| Compound | Symmetry | System | Theory | Result |
|---|---|---|---|---|
| Mn2Pt3Zn intermetallic | #164 | with the lattice vectors of Mn2Co3Zn | PBEsol | DOS near EF (about ±0.4 eV) 0.802 states/eV per atom; near-EF spin polarization -14.24 %; largest local magnetic moment (spin contribution) 3.175 Bohr magnetons |
| ordered Ba2.5Sr0.5LaIn4 | #139 | - | PBEsol | DOS near EF (about ±0.4 eV) 0.733 states/eV per atom |
| ordered Ru2Si0.5Ge0.5 | #31 | - | TASK | DOS near EF (about ±0.4 eV) 0.756 states/eV per atom |
| Mg3HfTi2Ag6 intermetallic | #65 | uniaxial [100] strain of -2% | PBEsol | DOS near EF (about ±0.4 eV) 0.737 states/eV per atom; near-EF spin polarization 2.26 %; largest local magnetic moment (spin contribution) 0.646 Bohr magnetons; strain energy Es 1.511 meV per atom; uniaxial normal stress (compression negative) -1.211 GPa |
| La2Fe17 | R-3m | - | HSE06 | DOS near EF (about ±0.4 eV) 0.430 states/eV per atom; near-EF spin polarization -41.76 %; largest local magnetic moment (spin contribution) 3.018 Bohr magnetons |
| SiTe2 | #205 | - | optB86b-vdW | DOS near EF (about ±0.4 eV) 0.593 states/eV per atom |
| MnFe11Ir4 intermetallic | #221 | ε_biax = -0.8% in the (001) plane | r2SCAN | DOS near EF (about ±0.4 eV) 0.565 states/eV per atom; near-EF spin polarization -35.12 %; largest local magnetic moment (spin contribution) 3.535 Bohr magnetons; strain energy Es 1.234 meV per atom; average of the two in-plane principal stresses (tension taken as positive) -1.919 GPa |
| HfNb3In2 | P1 | -2% biaxial strain in the (001) plane | PBEsol | DOS near EF (about ±0.4 eV) 0.752 states/eV per atom; strain energy Es 10.95 meV per atom; average of the two in-plane principal stresses (tension taken as positive) -4.835 GPa |
| Pb3TaTi2O9 | P-3m1 | - | PBEsol | DOS near EF (about ±0.4 eV) 0.245 states/eV per atom |
| Ag9InSn2 | P-6m2 | - | WC | DOS near EF (about ±0.4 eV) 0.303 states/eV per atom |
| Ru4PtNi intermetallic | #6 | - | PBEsol | DOS near EF (about ±0.4 eV) 1.162 states/eV per atom |
| ZrTaV4 intermetallic | #8 | - | LDA | DOS near EF (about ±0.4 eV) 1.501 states/eV per atom |
| Ta2TiNb12 intermetallic | #87 | - | PBEsol | DOS near EF (about ±0.4 eV) 1.407 states/eV per atom |
| BaPd4O8 | R-3m | - | AM05 | DOS near EF (about ±0.4 eV) 0.835 states/eV per atom |
| LiNbIrAl intermetallic | #111 | - | r²SCAN+SOC | DOS near EF (about ±0.4 eV) 0.190 states/eV per atom |
| TiIrSi | Pnma | +1% uniaxial strain along [001], other dimensions held | PBEsol | DOS near EF (about ±0.4 eV) 0.652 states/eV per atom; strain energy Es 1.733 meV per atom; uniaxial normal stress (compression negative) 4.058 GPa |